Relaxed structures from a DFT study of these cases:
- Mo(CO)6 adsorbed on a full inhibitor layer of acetic acid (bound by AcOH → C2H3O* + O* + ½ H2; 3.9 per nm²) on bare Mo(110)
- the reaction [O]* + Mo(CO)6 → [O]Mo(CO)5* + CO at a full inhibitor layer of acetic acid (bound by AcOH → C2H3O* + O* + ½ H2; 3.9 per nm²) on bare Mo(110)
- the reaction Mo(CO)6 → Mo(CO)5* + CO* at a full inhibitor layer of acetic acid (bound by AcOH → C2H3O* + O* + ½ H2; 3.9 per nm²) on bare Mo(110)
- Mo(CO)6 adsorbed on a full inhibitor layer of acetic acid (bound by AcOH → C2H3O* + O* + ½ H2; 3.9 per nm²), less one molecule per cell, on bare Mo(110)
- the reaction Mo(CO)6 → Mo(CO)5* + CO* at a full inhibitor layer of acetic acid (bound by AcOH → C2H3O* + O* + ½ H2; 3.9 per nm²), less one molecule per cell, on bare Mo(110)

They can include metastable forms and reference structures, such as a clean host or a free molecule. Learned potentials proposed many of the starting structures, and made any amorphous part.

A slab (C16H15Mo89O16), relaxed in r2SCAN+rVV10 with the first 44 atoms held:
136
Lattice="12.9631 0 0 -6.1003 11.8623 0 0 0 27.5" pbc="T T F"
Mo 6.482 0 6
Mo 9.15 0.539 6
Mo 11.819 1.078 6
Mo 1.525 1.618 6
Mo 4.194 2.157 6
Mo 6.863 2.696 6
Mo 9.532 3.235 6
Mo -0.762 3.774 6
Mo 1.906 4.314 6
Mo 4.575 4.853 6
Mo 7.244 5.392 6
Mo -3.05 5.931 6
Mo -0.381 6.47 6
Mo 2.288 7.01 6
Mo 4.957 7.549 6
Mo 7.625 8.088 6
Mo -2.669 8.627 6
Mo 0 9.166 6
Mo 2.669 9.706 6
Mo 5.338 10.245 6
Mo -4.957 10.784 6
Mo -2.288 11.323 6
Mo 0 0 8.223
Mo 2.669 0.539 8.223
Mo 5.338 1.078 8.223
Mo 8.007 1.618 8.223
Mo 10.676 2.157 8.223
Mo 0.381 2.696 8.223
Mo 3.05 3.235 8.223
Mo 5.719 3.774 8.223
Mo 8.388 4.314 8.223
Mo -1.906 4.853 8.223
Mo 0.763 5.392 8.223
Mo 3.431 5.931 8.223
Mo 6.1 6.47 8.223
Mo 8.769 7.01 8.223
Mo -1.525 7.549 8.223
Mo 1.144 8.088 8.223
Mo 3.813 8.627 8.223
Mo 6.482 9.166 8.223
Mo -3.813 9.706 8.223
Mo -1.144 10.245 8.223
Mo 1.525 10.784 8.223
Mo 4.194 11.323 8.223
Mo 1.889 4.323 10.437
Mo 9.902 5.913 10.42
Mo 2.312 7.023 10.447
Mo 0.02 9.156 10.36
Mo 5.343 10.263 10.427
Mo 0.389 11.825 10.417
Mo 9.161 0.556 10.497
Mo 11.838 1.066 10.471
Mo 1.534 1.621 10.465
Mo 4.175 2.165 10.471
Mo 6.855 2.712 10.472
Mo 9.519 3.249 10.512
Mo -0.754 3.746 10.456
Mo 4.604 4.858 10.458
Mo 7.263 5.413 10.473
Mo -0.387 6.465 10.461
Mo 4.975 7.553 10.498
Mo 7.612 8.101 10.49
Mo -2.654 8.627 10.482
Mo 2.68 9.709 10.452
Mo -4.911 10.785 10.455
Mo -2.282 11.341 10.482
Mo 12.926 0.055 12.591
Mo 3.076 3.272 12.617
Mo 5.725 3.819 12.606
Mo 0.764 5.428 12.567
Mo -1.509 7.626 12.597
Mo 1.126 8.085 12.619
Mo 3.916 8.718 12.608
Mo -1.121 10.263 12.641
Mo 1.449 10.709 12.561
Mo 5.395 1.081 12.653
Mo 7.93 1.557 12.693
Mo 10.631 2.229 12.684
Mo 0.24 2.778 12.702
Mo 8.383 4.303 12.72
Mo -1.847 4.895 12.657
Mo 3.373 5.904 12.674
Mo 8.882 6.993 12.73
Mo 6.603 9.225 12.659
Mo -3.899 9.776 12.681
Mo 4.164 11.267 12.694
Mo 2.644 0.589 12.751
Mo 6.046 6.49 12.771
O 1.822 6.631 13.823
O 4.427 7.149 13.815
O 2.559 11.832 13.801
O 9.058 2.744 13.879
O -0.267 4.359 13.899
O 11.412 0.57 14.127
C 4.588 2.36 14.135
C -0.542 1.514 14.23
O 9.554 5.442 14.209
C -2.414 6.422 14.183
C 8.034 8.263 14.235
O 3.23 2.039 14.293
O 6.674 7.929 14.263
C -2.064 11.023 14.331
O -3.432 11.059 14.347
H 6 3.719 15.092
C 5.18 3.027 15.35
C -1.797 6.646 15.532
H -1.154 7.532 15.523
C -0.099 1.727 15.642
C 8.472 8.625 15.627
O 3.126 9.22 15.605
H 0.779 2.371 15.678
H -3.443 8.911 15.666
C -1.499 11.321 15.69
H -0.415 11.422 15.668
H -1.177 5.779 15.786
H 4.416 3.589 15.893
H 5.629 2.284 16.019
H 7.868 9.451 16.016
H 4.144 0.364 16.102
H 0.146 0.764 16.104
O 1.899 4.659 16.07
H -0.904 2.195 16.217
H -2.564 6.77 16.299
H 8.313 7.757 16.277
C 3.252 8.35 16.336
H -1.76 10.495 16.363
O 6.256 5.963 16.481
C 2.458 5.484 16.626
C 5.255 6.303 16.913
Mo 3.466 6.88 17.752
C 1.669 7.458 18.555
C 4.464 8.227 18.936
O 0.656 7.777 18.976
C 3.697 5.459 19.214
O 5.025 8.972 19.595
O 3.825 4.673 20.032

A slab (C10H15Mo88O10), relaxed in r2SCAN+rVV10 with the first 44 atoms held:
123
Lattice="12.9631 0 0 -6.1003 11.8623 0 0 0 25" pbc="T T F"
Mo 6.482 0 6
Mo 9.15 0.539 6
Mo 11.819 1.078 6
Mo 1.525 1.618 6
Mo 4.194 2.157 6
Mo 6.863 2.696 6
Mo 9.532 3.235 6
Mo -0.762 3.774 6
Mo 1.906 4.314 6
Mo 4.575 4.853 6
Mo 7.244 5.392 6
Mo -3.05 5.931 6
Mo -0.381 6.47 6
Mo 2.288 7.01 6
Mo 4.957 7.549 6
Mo 7.625 8.088 6
Mo -2.669 8.627 6
Mo 0 9.166 6
Mo 2.669 9.706 6
Mo 5.338 10.245 6
Mo -4.957 10.784 6
Mo -2.288 11.323 6
Mo 0 0 8.223
Mo 2.669 0.539 8.223
Mo 5.338 1.078 8.223
Mo 8.007 1.618 8.223
Mo 10.676 2.157 8.223
Mo 0.381 2.696 8.223
Mo 3.05 3.235 8.223
Mo 5.719 3.774 8.223
Mo 8.388 4.314 8.223
Mo -1.906 4.853 8.223
Mo 0.763 5.392 8.223
Mo 3.431 5.931 8.223
Mo 6.1 6.47 8.223
Mo 8.769 7.01 8.223
Mo -1.525 7.549 8.223
Mo 1.144 8.088 8.223
Mo 3.813 8.627 8.223
Mo 6.482 9.166 8.223
Mo -3.813 9.706 8.223
Mo -1.144 10.245 8.223
Mo 1.525 10.784 8.223
Mo 4.194 11.323 8.223
Mo 1.89 4.323 10.434
Mo 9.902 5.913 10.419
Mo 2.311 7.024 10.448
Mo 0.023 9.156 10.364
Mo 5.343 10.263 10.429
Mo 0.389 11.827 10.421
Mo 9.161 0.556 10.5
Mo 11.837 1.065 10.471
Mo 1.534 1.619 10.464
Mo 4.176 2.164 10.471
Mo 6.854 2.713 10.471
Mo 9.519 3.248 10.512
Mo -0.755 3.745 10.453
Mo 4.604 4.858 10.457
Mo 7.262 5.414 10.473
Mo -0.388 6.465 10.459
Mo 4.975 7.552 10.494
Mo 7.612 8.101 10.49
Mo -2.653 8.628 10.483
Mo 2.68 9.71 10.454
Mo -4.91 10.785 10.457
Mo -2.28 11.341 10.484
Mo 12.925 0.056 12.593
Mo 3.074 3.271 12.609
Mo 5.722 3.821 12.605
Mo 0.761 5.424 12.561
Mo -1.505 7.626 12.596
Mo 1.133 8.083 12.628
Mo 3.918 8.714 12.604
Mo -1.117 10.265 12.644
Mo 1.454 10.709 12.571
Mo 2.644 0.589 12.749
Mo 5.394 1.087 12.661
Mo 7.929 1.558 12.696
Mo 10.631 2.227 12.685
Mo 0.239 2.777 12.698
Mo 8.383 4.305 12.717
Mo -1.846 4.894 12.655
Mo 3.374 5.901 12.678
Mo 8.885 6.995 12.726
Mo 6.603 9.224 12.662
Mo -3.897 9.777 12.682
Mo 4.164 11.263 12.701
Mo 6.044 6.491 12.768
O 1.822 6.612 13.818
O 4.419 7.167 13.807
O 2.561 11.841 13.808
O 9.059 2.747 13.877
O -0.263 4.358 13.9
O 11.417 0.572 14.132
C 4.582 2.381 14.138
C -0.541 1.52 14.23
O 9.555 5.442 14.207
C -2.415 6.423 14.178
C 8.039 8.26 14.233
O 3.226 2.043 14.289
O 6.682 7.913 14.26
C -2.061 11.029 14.332
O -3.429 11.059 14.347
H 5.962 3.776 15.094
C 5.139 3.085 15.351
C -1.798 6.653 15.526
H -1.158 7.54 15.517
C -0.101 1.746 15.642
C 8.472 8.625 15.626
H 0.771 2.4 15.675
H -3.442 8.904 15.668
C -1.499 11.335 15.69
H -0.414 11.437 15.67
H -1.175 5.79 15.782
H 4.358 3.661 15.857
H 7.872 9.456 16.008
H 4.143 0.38 16.096
H 0.154 0.79 16.11
H 5.574 2.362 16.05
H -0.912 2.209 16.213
H -2.568 6.775 16.291
H 8.302 7.762 16.279
H -1.761 10.512 16.365

A slab (C16H15Mo89O16), relaxed in r2SCAN+rVV10 with the first 44 atoms held:
136
Lattice="12.9631 0 0 -6.1003 11.8623 0 0 0 27.5" pbc="T T F"
Mo 6.482 0 6
Mo 9.15 0.539 6
Mo 11.819 1.078 6
Mo 1.525 1.618 6
Mo 4.194 2.157 6
Mo 6.863 2.696 6
Mo 9.532 3.235 6
Mo -0.762 3.774 6
Mo 1.906 4.314 6
Mo 4.575 4.853 6
Mo 7.244 5.392 6
Mo -3.05 5.931 6
Mo -0.381 6.47 6
Mo 2.288 7.01 6
Mo 4.957 7.549 6
Mo 7.625 8.088 6
Mo -2.669 8.627 6
Mo 0 9.166 6
Mo 2.669 9.706 6
Mo 5.338 10.245 6
Mo -4.957 10.784 6
Mo -2.288 11.323 6
Mo 0 0 8.223
Mo 2.669 0.539 8.223
Mo 5.338 1.078 8.223
Mo 8.007 1.618 8.223
Mo 10.676 2.157 8.223
Mo 0.381 2.696 8.223
Mo 3.05 3.235 8.223
Mo 5.719 3.774 8.223
Mo 8.388 4.314 8.223
Mo -1.906 4.853 8.223
Mo 0.763 5.392 8.223
Mo 3.431 5.931 8.223
Mo 6.1 6.47 8.223
Mo 8.769 7.01 8.223
Mo -1.525 7.549 8.223
Mo 1.144 8.088 8.223
Mo 3.813 8.627 8.223
Mo 6.482 9.166 8.223
Mo -3.813 9.706 8.223
Mo -1.144 10.245 8.223
Mo 1.525 10.784 8.223
Mo 4.194 11.323 8.223
Mo 1.542 1.612 10.434
Mo 6.84 2.71 10.437
Mo 1.885 4.324 10.421
Mo 4.589 4.857 10.431
Mo 7.26 5.408 10.436
Mo 9.906 5.921 10.426
Mo 7.637 8.082 10.432
Mo 0.034 9.147 10.391
Mo -4.915 10.772 10.445
Mo 0.396 11.826 10.402
Mo 9.151 0.565 10.508
Mo 11.817 1.073 10.483
Mo 4.176 2.165 10.451
Mo 9.503 3.256 10.493
Mo -0.768 3.738 10.458
Mo -0.377 6.468 10.466
Mo 2.329 7.019 10.486
Mo 4.996 7.547 10.503
Mo -2.646 8.624 10.476
Mo 2.691 9.702 10.521
Mo 5.316 10.25 10.473
Mo -2.281 11.324 10.491
Mo 0.029 0.069 12.589
Mo 5.376 1.094 12.617
Mo 0.307 2.732 12.641
Mo 3.064 3.265 12.586
Mo 5.717 3.815 12.593
Mo -1.859 4.908 12.633
Mo 0.766 5.371 12.578
Mo -1.544 7.574 12.605
Mo -1.135 10.233 12.623
Mo 1.487 10.717 12.62
Mo 2.65 0.624 12.75
Mo 7.903 1.581 12.667
Mo 8.39 4.294 12.651
Mo 3.379 5.921 12.655
Mo 6.031 6.478 12.653
Mo 8.804 7.049 12.689
Mo 1.084 8.025 12.675
Mo 6.577 9.275 12.658
Mo -3.881 9.772 12.735
Mo 10.642 2.265 12.787
Mo 4.188 11.426 12.798
Mo 3.833 8.827 12.966
O 8.599 0.097 13.825
O 4.526 7.016 13.841
O 8.989 2.811 13.855
O -0.314 4.28 13.859
O 1.8 6.479 13.853
C 4.625 2.392 14.104
O 7.221 7.539 14.094
C 12.284 1.269 14.193
O 9.472 5.497 14.173
C -2.471 6.437 14.176
C 5.375 9.981 14.168
O 10.94 0.947 14.336
O 3.273 2.097 14.3
C 8.087 8.613 14.284
C 2.339 9.201 14.332
C -2.108 11.017 14.277
O 1.072 9.456 14.395
O -3.465 11.131 14.363
H 5.957 3.986 14.839
C 5.245 3.202 15.212
H 0.915 2.161 15.367
O 5.463 10.263 15.378
C -0.077 1.722 15.495
C -1.911 6.718 15.535
H -1.231 7.575 15.513
H -0.351 11.251 15.533
C -1.437 11.234 15.608
C 8.308 8.845 15.748
H 4.485 3.73 15.792
H 5.867 2.579 15.863
H -1.331 5.852 15.871
H 4.311 0.312 16.045
H -0.732 2.441 15.994
H -3.671 9.259 15.95
H 0.029 0.841 16.139
Mo 3.646 9.192 16.127
H 7.558 9.557 16.108
H -2.707 6.91 16.258
C 4.642 7.405 16.349
H 8.174 7.908 16.293
H -1.725 10.427 16.291
C 2.666 10.969 16.407
O 5.141 6.42 16.659
C 2.065 8.216 16.75
O 8.179 0.027 16.756
O 1.117 7.65 17.089
C 4.07 9.481 18.06
O 4.228 9.652 19.184

A slab (C16H15Mo89O16), relaxed in r2SCAN+rVV10 with the first 44 atoms held:
136
Lattice="12.9631 0 0 -6.1003 11.8623 0 0 0 27.5" pbc="T T F"
Mo 6.482 0 6
Mo 9.15 0.539 6
Mo 11.819 1.078 6
Mo 1.525 1.618 6
Mo 4.194 2.157 6
Mo 6.863 2.696 6
Mo 9.532 3.235 6
Mo -0.762 3.774 6
Mo 1.906 4.314 6
Mo 4.575 4.853 6
Mo 7.244 5.392 6
Mo -3.05 5.931 6
Mo -0.381 6.47 6
Mo 2.288 7.01 6
Mo 4.957 7.549 6
Mo 7.625 8.088 6
Mo -2.669 8.627 6
Mo 0 9.166 6
Mo 2.669 9.706 6
Mo 5.338 10.245 6
Mo -4.957 10.784 6
Mo -2.288 11.323 6
Mo 0 0 8.223
Mo 2.669 0.539 8.223
Mo 5.338 1.078 8.223
Mo 8.007 1.618 8.223
Mo 10.676 2.157 8.223
Mo 0.381 2.696 8.223
Mo 3.05 3.235 8.223
Mo 5.719 3.774 8.223
Mo 8.388 4.314 8.223
Mo -1.906 4.853 8.223
Mo 0.763 5.392 8.223
Mo 3.431 5.931 8.223
Mo 6.1 6.47 8.223
Mo 8.769 7.01 8.223
Mo -1.525 7.549 8.223
Mo 1.144 8.088 8.223
Mo 3.813 8.627 8.223
Mo 6.482 9.166 8.223
Mo -3.813 9.706 8.223
Mo -1.144 10.245 8.223
Mo 1.525 10.784 8.223
Mo 4.194 11.323 8.223
Mo 1.541 1.611 10.435
Mo 6.84 2.709 10.438
Mo 1.886 4.324 10.422
Mo 4.59 4.857 10.432
Mo 7.261 5.409 10.435
Mo 9.906 5.921 10.426
Mo 7.637 8.081 10.431
Mo 0.034 9.147 10.391
Mo -4.916 10.771 10.445
Mo 0.396 11.826 10.401
Mo 9.151 0.564 10.509
Mo 11.817 1.073 10.482
Mo 4.176 2.165 10.45
Mo 9.504 3.256 10.493
Mo -0.767 3.737 10.458
Mo -0.377 6.467 10.466
Mo 2.329 7.019 10.486
Mo 4.996 7.547 10.502
Mo -2.644 8.625 10.475
Mo 2.691 9.702 10.522
Mo 5.316 10.25 10.473
Mo -2.28 11.324 10.49
Mo 0.026 0.068 12.59
Mo 5.374 1.095 12.618
Mo 0.306 2.733 12.639
Mo 3.065 3.265 12.586
Mo 5.714 3.814 12.592
Mo 8.39 4.295 12.649
Mo -1.861 4.91 12.634
Mo 0.765 5.373 12.578
Mo -1.543 7.576 12.604
Mo -1.138 10.237 12.622
Mo 1.487 10.717 12.621
Mo 7.902 1.582 12.667
Mo 3.379 5.922 12.655
Mo 6.032 6.478 12.654
Mo 8.806 7.049 12.687
Mo 1.081 8.026 12.674
Mo 6.574 9.278 12.659
Mo -3.883 9.772 12.733
Mo 2.65 0.624 12.751
Mo 10.642 2.267 12.787
Mo 4.186 11.428 12.8
Mo 3.837 8.824 12.964
O 8.598 0.098 13.826
O 4.527 7.015 13.843
O 8.987 2.813 13.855
O -0.313 4.28 13.859
O 1.799 6.48 13.853
C 4.62 2.386 14.108
O 7.224 7.532 14.095
C 12.284 1.268 14.194
O 9.476 5.497 14.17
C -2.47 6.44 14.176
C 5.38 9.987 14.168
O 10.939 0.953 14.338
O 3.265 2.096 14.301
C 8.084 8.611 14.282
C 2.349 9.2 14.337
C -2.113 11.02 14.277
O 1.082 9.453 14.397
O -3.471 11.128 14.362
H 5.971 3.956 14.856
C 5.241 3.188 15.221
H 0.931 2.132 15.366
O 5.458 10.266 15.38
C -0.073 1.722 15.493
C -1.913 6.718 15.537
H -1.238 7.579 15.52
H -0.359 11.271 15.533
C -1.445 11.24 15.608
C 8.309 8.845 15.745
H 4.483 3.727 15.793
H 5.843 2.552 15.879
H -1.329 5.854 15.87
H -3.663 9.244 15.945
H 4.29 0.311 16.05
H -0.71 2.468 15.978
H 0.003 0.847 16.15
Mo 3.651 9.18 16.128
H 7.572 9.569 16.105
H -2.711 6.902 16.259
C 4.679 7.407 16.345
H 8.163 7.911 16.293
H -1.721 10.426 16.288
C 2.646 10.94 16.41
O 5.191 6.429 16.653
C 2.083 8.177 16.737
O 2.043 11.85 16.757
O 1.144 7.59 17.065
C 4.053 9.47 18.066
O 4.193 9.643 19.192
